Simulation summary

DFT (r2SCAN) predicts that an In atom (bonded to 5 O; to 4 O without the defect; 3.84 Å from the defect) at an O vacancy holding two H (charge 0; as two H on metals; the missing O was bonded to 3 In and 1 Zn; nearest metals Zn at 1.9 Å, In at 2.2 Å, In at 2.2 Å, In at 2.3 Å and Zn at 3.0 Å) in amorphous-phase InGaZnO4 (remark: such values missed their lab check, which had only other elements; a learned potential made the glass; the sign means little, as η is near 1) has a ¹¹⁵In nuclear quadrupole coupling constant (C_Q) of -268 MHz and a quadrupolar asymmetry of 0.98.